Within HSE, AgHg2Mg2Zn [C2/m] is found to have a calculated band gap of 0.00 eV.